DFT results

| Compound | Case | Theory | Remark | Result |
|---|---|---|---|---|
| 5-layer MoS<sub>2</sub> with AbA BcB AbA BcB AbA stacking | sites lettered from the bottom, anions in capitals | r²SCAN+rVV10 | - | interlayer gap d between layers 1 and 2 from the bottom, measured between facing atomic planes 3.104 angstrom; interlayer gap d between layers 2 and 3 from the bottom, measured between facing atomic planes 3.096 angstrom; interlayer gap d between layers 3 and 4 from the bottom, measured between facing atomic planes 3.096 angstrom; interlayer gap d between layers 4 and 5 from the bottom, measured between facing atomic planes 3.104 angstrom |
| 3-layer stack of BN in Ab Bc Ca stacking | sites lettered from the bottom, anions in capitals | rev-vdW-DF2 | not checked against measurements | interlayer gap d between layers 1 and 2 from the bottom, measured between facing atomic planes 3.274 angstrom; interlayer gap d between layers 2 and 3 from the bottom, measured between facing atomic planes 3.274 angstrom |